First-principles data

crystal, functional, remark, log10 of the desorption rate constant in s⁻¹ (200 °C), log10 of the desorption rate constant in s⁻¹ (300 °C), log10 of the desorption rate constant in s⁻¹ (400 °C)
AlH3(N(CH3)3) adsorbed on Al-terminated NiAl(100), detailed balance with unit sticking on r2SCAN+rVV10//rev-vdW-DF2, the same calculation in rev-vdW-DF2 missed its lab check on binding energies, -15.0, -9.3, -5.3